Calculated properties

YAG (Y3Al5O12) [Ia-3d], interstitial Cu by r²SCAN (remark: the spin is unsure; a lower state may be missing) => no. of unpaired e⁻ (charge +2) 1, no. of unpaired e⁻ (charge +1) 0.0, no. of unpaired e⁻ (charge 0) 1, Cu site-projected magnetic moment inside the PAW augmentation sphere, defect charge +2 0.61 Bohr magnetons